Computed values

crystal, space group, case, functional, remark, result
TaNbVN3, "P3m1, #156", +1.5% axial strain in the [0001] direction, PBEsol, doubtful, electronic density of states near the Fermi level (within about 0.2 eV) 0.105 states/eV per atom
WMoP2Br2, "P-6m2, #187", pressure: 2 GPa, r2SCAN+rVV10, -, electronic density of states near the Fermi level (within about 0.2 eV) 0.868 states/eV per atom
WTiO4, P-6m2, -, vdW-DF2, doubtful, electronic density of states near the Fermi level (within about 0.2 eV) 0.153 states/eV per atom
Ta4NbC5, "I4/mmm, #139", pressure: 4 GPa, PBE, -, electronic density of states near the Fermi level (within about 0.2 eV) 0.320 states/eV per atom
LaB6, "Pm-3m, #221", -, PBE, -, electronic density of states near the Fermi level (within about 0.2 eV) 0.126 states/eV per atom
Sn2GeGa, "Cm, #8", -, PBE+D3, -, electronic density of states near the Fermi level (within about 0.2 eV) 0.479 states/eV per atom; mean magnitude of the group velocity on the Fermi surface 8.884 10⁵ m/s; VRH shear modulus G 19.06 GPa; polycrystalline Young's modulus (Hill) 51.19 GPa; Poisson's ratio (Voigt–Reuss–Hill average) 0.343; longitudinal sound speed in the polycrystalline material 3.454 km s⁻¹
InB3P4, R3m, at 3 GPa, BLYP, -, electronic density of states near the Fermi level (within about 0.2 eV) 0.224 states/eV per atom
FePt2, "I4/mmm, #139", lattice parameters set to FeNi2 values, PBE, -, electronic density of states near the Fermi level (within about 0.2 eV) 0.989 states/eV per atom; mean magnitude of the group velocity on the Fermi surface 4.410 10⁵ m/s; spin polarization near E_F 22.00 %; maximum spin magnetic moment on a single atom 2.105 Bohr magnetons
TaTiRu2, "P4/mmm, #123", (100) plane strained biaxially by -1.5%, LAK, -, electronic density of states near the Fermi level (within about 0.2 eV) 0.601 states/eV per atom
CoCu, "Cmmm, #65", pressure: 20 GPa, PBEsol, -, electronic density of states near the Fermi level (within about 0.2 eV) 0.946 states/eV per atom; mean magnitude of the group velocity on the Fermi surface 3.358 10⁵ m/s; spin polarization near E_F -65.50 %; maximum spin magnetic moment on a single atom 1.599 Bohr magnetons
SrZn2Sb2, P-3m1, +1.5% uniaxial strain along [11-20], r2SCAN, doubtful, electronic density of states near the Fermi level (within about 0.2 eV) 0.022 states/eV per atom
SmPd2Ga2, "I4/mmm, #139", -, LDA, -, electronic density of states near the Fermi level (within about 0.2 eV) 2.421 states/eV per atom; spin polarization near E_F 78.49 %; maximum spin magnetic moment on a single atom 5.458 Bohr magnetons